Computed values

Task: estimate the optB88-vdW result for an atomically thin sheet of Ga6TeSe2S3 (ε_xx = +1.6%, other strain components zero, x ∥ shortest lattice vector) (remark: doubtful).
Answer: electron affinity 4.25 eV

Task: estimate the DFT (PBE) result for an atomically thin sheet of WMoS4.
Answer: electron affinity 4.10 eV

Q: What does DFT (PBEsol) give for an atomically thin sheet of GeSb2SeTe3 (uniaxial strain ε_yy = +2.4%, y in-plane and ⊥ shortest lattice vector) (remark: doubtful)?
A: The electron affinity is 5.22 eV.

Task: estimate the vdW-DF-cx result for a sheet of Pb2SSe (+1% biaxial strain in its plane) (remark: doubtful).
Answer: electron affinity 3.10 eV